Calculated properties

## IrCoSi4 (R-3m, no. 166), neutral point defect Co_i, 24-atom supercell
PBEsol results
maximum host-atom displacement Δr_max: 0.097 Å